Computed values

A metal with a share of the trapped electrons at an O vacancy (charge 0) in a-InGaZnO (In:Ga:Zn = 2:1:2) was studied in LAK on r2SCAN geometries (remark: such values missed their lab check; a learned potential made the glass; some sites may ionize in a larger cell), where its size of the quadrupole coupling C_Q of ⁶⁷Zn (mean over 7 sites where that is Zn) equals 23.3 MHz, its size of the quadrupole coupling C_Q of ⁶⁷Zn (lowest of 7 sites where that is Zn) equals 15.3 MHz, its size of the quadrupole coupling C_Q of ⁶⁷Zn (highest of 7 sites where that is Zn) equals 37.7 MHz, its scatter (1σ) of the size of the quadrupole coupling C_Q of ⁶⁷Zn (over 7 sites where that is Zn) equals 7.5 MHz, its size of the quadrupole coupling C_Q of ⁷¹Ga (mean over 11 sites where that is Ga) equals 19.9 MHz and its size of the quadrupole coupling C_Q of ⁷¹Ga (lowest of 11 sites where that is Ga) equals 11.3 MHz. Within LAK on r2SCAN geometries, the nearest metal to an H on metal at an O vacancy holding one H (charge -1; with two electrons trapped on metals) in low-density amorphous InGaZnO₄ (5.53 g/cm³) (remark: such values missed their lab check; a learned potential made the glass; some sites may ionize in a larger cell; most sites include a lasting rearrangement of the glass; most sites are probably less stable than at charge +1) is found to have a size of the quadrupole coupling C_Q of ⁶⁷Zn (mean over 5 sites where that is Zn) of 22.7 MHz, a size of the quadrupole coupling C_Q of ⁶⁷Zn (lowest of 5 sites where that is Zn) of 14.0 MHz, a size of the quadrupole coupling C_Q of ⁶⁷Zn (highest of 5 sites where that is Zn) of 37.9 MHz and a scatter (1σ) of the size of the quadrupole coupling C_Q of ⁶⁷Zn (over 5 sites where that is Zn) of 9.6 MHz. Within HSE06 on r2SCAN geometries, the nearest metal to an H on metal at interstitial H (charge -1) in amorphous In-Ga-Zn oxide (In:Ga:Zn = 1:3:2) (remark: such values missed their lab check; a learned potential made the glass; some sites aren't minima in HSE06; some sites include a lasting rearrangement of the glass; most sites probably have a lower form) is found to have a size of the quadrupole coupling C_Q of ⁶⁷Zn (mean over 10 sites where that is Zn) of 23.3 MHz, a size of the quadrupole coupling C_Q of ⁶⁷Zn (lowest of 10 sites where that is Zn) of 6.6 MHz, a size of the quadrupole coupling C_Q of ⁶⁷Zn (highest of 10 sites where that is Zn) of 36.2 MHz and a scatter (1σ) of the size of the quadrupole coupling C_Q of ⁶⁷Zn (over 10 sites where that is Zn) of 8.4 MHz. Within DFT-r2SCAN, the metal atom (of those within 4 Å) whose 1s level changes most at an O vacancy (charge +2) in a-InGaZnO (In:Ga:Zn = 1:3:6) (remark: such values missed their lab check; a learned potential made the glass; some sites aren't minima in HSE06; some sites include a lasting rearrangement of the glass) is found to have a size of the quadrupole coupling C_Q of ⁶⁷Zn (mean over 12 sites where that is Zn) of 45.8 MHz, a size of the quadrupole coupling C_Q of ⁶⁷Zn (lowest of 12 sites where that is Zn) of 12.5 MHz, a size of the quadrupole coupling C_Q of ⁶⁷Zn (highest of 12 sites where that is Zn) of 58.7 MHz, a scatter (1σ) of the size of the quadrupole coupling C_Q of ⁶⁷Zn (over 12 sites where that is Zn) of 14.9 MHz, a size of the quadrupole coupling C_Q of ⁶⁷Zn (mean over the 9 sites where it's bonded to 3 O) of 53.4 MHz and a size of the quadrupole coupling C_Q of ⁶⁷Zn (mean over the 3 sites where it's bonded to 4 O) of 23.1 MHz. The nearest metal to an H on metal at an O vacancy holding two H (charge +2) in a-InGaZnO (In:Ga:Zn = 1:1:2) was studied in HSE06 on r2SCAN geometries (remark: such values missed their lab check; a learned potential made the glass; some sites include a lasting rearrangement of the glass), where its size of the quadrupole coupling C_Q of ⁶⁷Zn (mean over 4 sites where that is Zn) equals 28.7 MHz, its size of the quadrupole coupling C_Q of ⁶⁷Zn (lowest of 4 sites where that is Zn) equals 19.8 MHz, its size of the quadrupole coupling C_Q of ⁶⁷Zn (highest of 4 sites where that is Zn) equals 40.2 MHz and its scatter (1σ) of the size of the quadrupole coupling C_Q of ⁶⁷Zn (over 4 sites where that is Zn) equals 8.6 MHz. A metal with a share of the trapped electrons at an O vacancy (charge 0) in a-InGaZnO (In:Ga:Zn = 1:1:4) was studied in HSE06 on r2SCAN geometries (remark: such values missed their lab check; a learned potential made the glass), where its size of the quadrupole coupling C_Q of ⁶⁷Zn (mean over 13 sites where that is Zn) equals 22.4 MHz, its size of the quadrupole coupling C_Q of ⁶⁷Zn (lowest of 13 sites where that is Zn) equals 5.3 MHz, its size of the quadrupole coupling C_Q of ⁶⁷Zn (highest of 13 sites where that is Zn) equals 40.2 MHz and its scatter (1σ) of the size of the quadrupole coupling C_Q of ⁶⁷Zn (over 13 sites where that is Zn) equals 10.9 MHz. Within DFT-r2SCAN, the metal atom (of those within 4 Å) whose 1s level changes most at interstitial H (charge +1) in amorphous In-Ga-Zn oxide (In:Ga:Zn = 3:1:2) (remark: such values missed their lab check; a learned potential made the glass; some sites include a lasting rearrangement of the glass) is found to have a size of the quadrupole coupling C_Q of ⁶⁷Zn (mean over 6 sites where that is Zn) of 24.4 MHz, a size of the quadrupole coupling C_Q of ⁶⁷Zn (lowest of 6 sites where that is Zn) of 19.9 MHz, a size of the quadrupole coupling C_Q of ⁶⁷Zn (highest of 6 sites where that is Zn) of 27.6 MHz and a scatter (1σ) of the size of the quadrupole coupling C_Q of ⁶⁷Zn (over 6 sites where that is Zn) of 3.5 MHz. Within LAK on r2SCAN geometries, a metal with a share of the trapped electrons at an O vacancy holding one H (charge -1; with two electrons trapped on metals) in amorphous gallium zinc oxide with an atomic Ga:Zn ratio of 1:5 (remark: such values missed their lab check; a learned potential made the glass; some sites may ionize in a larger cell; most sites are probably less stable than at charge +1) is found to have a size of the quadrupole coupling C_Q of ⁶⁷Zn (mean over 9 sites where that is Zn) of 25.8 MHz, a size of the quadrupole coupling C_Q of ⁶⁷Zn (lowest of 9 sites where that is Zn) of 9.8 MHz, a size of the quadrupole coupling C_Q of ⁶⁷Zn (highest of 9 sites where that is Zn) of 47.4 MHz and a scatter (1σ) of the size of the quadrupole coupling C_Q of ⁶⁷Zn (over 9 sites where that is Zn) of 13.8 MHz. Within HSE06 on r2SCAN geometries, a metal with a share of the trapped electrons at interstitial H (charge -1; with two electrons trapped on metals) in amorphous In-Ga-Zn oxide (In:Ga:Zn = 4:2:3) (remark: such values missed their lab check; a learned potential made the glass; most sites may ionize in a larger cell; some sites include a lasting rearrangement of the glass; most sites are probably less stable than at charge +1) is found to have a size of the quadrupole coupling C_Q of ⁶⁷Zn (mean over 5 sites where that is Zn) of 19.2 MHz, a size of the quadrupole coupling C_Q of ⁶⁷Zn (lowest of 5 sites where that is Zn) of 9.9 MHz, a size of the quadrupole coupling C_Q of ⁶⁷Zn (highest of 5 sites where that is Zn) of 29.8 MHz and a scatter (1σ) of the size of the quadrupole coupling C_Q of ⁶⁷Zn (over 5 sites where that is Zn) of 7.7 MHz. Within HSE06 on r2SCAN geometries, the metal atom (of those within 4 Å) whose 1s level changes most at an O vacancy (charge +2) in amorphous indium zinc oxide with an atomic In:Zn ratio of 1:2 (remark: such values missed their lab check; a learned potential made the glass; some sites include a lasting rearrangement of the glass) is found to have a size of the quadrupole coupling C_Q of ⁶⁷Zn (mean over 4 sites where that is Zn) of 53.8 MHz, a size of the quadrupole coupling C_Q of ⁶⁷Zn (lowest of 4 sites where that is Zn) of 48.7 MHz, a size of the quadrupole coupling C_Q of ⁶⁷Zn (highest of 4 sites where that is Zn) of 56.2 MHz and a scatter (1σ) of the size of the quadrupole coupling C_Q of ⁶⁷Zn (over 4 sites where that is Zn) of 3.5 MHz.